Computed values

According to vdW-DF, LaPdNiZn intermetallic [R3m, No. 160] has a calculated band gap of 0.0 eV. At the GGA-PBEsol level, Sc$_{3}$PtGa$_{5}$ intermetallic [P$\bar{6}$2m, No. 189] shows a density of states within about 0.2 eV of the Fermi level of 0.253 states/eV per atom, a shear modulus (Hill average) of 72.27 GPa, a Young's modulus (Hill average) of 178.2 GPa, an elastic constant C11 of 192.4 GPa, an elastic constant C12 of 60.31 GPa and an elastic constant C13 of 76.08 GPa. At the GW (G₀W₀@r2SCAN) level, ordered W$_{0.25}$Mo$_{0.75}$Te$_{2}$ [Imm2, No. 44] (+3% biaxial (010) strain at constant perpendicular cell length) shows a calculated band gap of 0.9 eV. At the GGA-PBEsol level, the strontium aluminum hydride SrAl$_{2}$H$_{2}$ [P$\bar{3}$m1, No. 164] (remark: doubtful) shows a Drude plasma energy (along c) of 1.624 eV and a resistivity times mean free path, ρλ (along c) of 101.1 10⁻¹⁶ Ω m². According to GGA-PBEsol, LaPtBN [P4/nmm, No. 129] has a bulk modulus of 185 GPa. According to r²SCAN, Co3NiMn4 [Im-3m] has a lowest optical phonon at the zone centre (negative if imaginary) of 174.3 cm⁻¹. According to LDA, the hafnium platinum silicide HfPtSi [F$\bar{4}$3m, No. 216] has a formation energy of -1.0 eV/atom. At the r²SCAN level, NaLiZnSnSe$_{4}$ [Pc, No. 7] shows a mean distance from the Sn site to its 4 nearest neighbours of 2.546 Å. At the mBEEF level, BaSrAg$_{4}$Ge$_{2}$Si$_{2}$ [Amm2, No. 38] (+4.5% (001) biaxial strain) shows a density of states within about 0.2 eV of the Fermi level of 0.357 states/eV per atom. According to MACE-MPA-0 (machine-learned potential), the barium strontium tin sulfide BaSr$_{3}$Sn$_{2}$S$_{8}$ [C2, No. 5] has a shear modulus (Hill average) of 15.74 GPa, a Young's modulus (Hill average) of 40.24 GPa, a highest zone-centre vibration of the computed cell of 340.7 cm⁻¹, an energy of mixing from Sr2SnS4 and Ba2SnS4 in the Ama2 structure of 0.417 meV/atom, a Poisson's ratio (Hill average) of 0.279 and a longitudinal speed of sound in a polycrystal of 3.748 km/s. According to GGA-PBEsol, the niobium iridium silicide NbIrSi [F$\bar{4}$3m, No. 216] has a calculated band gap of 0.4 eV. At the GGA-PBEsol level, BaCaZn$_{2}$Cd$_{2}$ intermetallic [P$\bar{3}$m1, No. 164] (remark: without LO-TO splitting) shows a highest zone-center phonon frequency of 181 cm-1. At the GGA-PBEsol level, Cd$_{2}$BiSbO$_{6}$ [R$\bar{3}$, No. 148] (at the lattice parameters of Zn$_{2}$BiSbO$_{6}$) (remark: without LO-TO splitting) shows a highest zone-center phonon frequency of 707 cm-1. According to GGA-PBEsol, Sr$_{2}$SnO$_{2}$SeS [Cm, No. 8] (+0.5% (100) biaxial strain) (remark: without LO-TO splitting) has a highest zone-center phonon frequency of 575 cm-1. According to rSCAN, Ti$_{3}$Rh intermetallic [Fm$\bar{3}$m, No. 225] (remark: not the ground state) has a net magnetic moment of 0.7 μB/atom. According to GGA-PBEsol, the tantalum titanium nitride Ta$_{2}$TiN$_{3}$ [P$\bar{6}$2c, No. 190] has a formation energy of -1.5 eV/atom.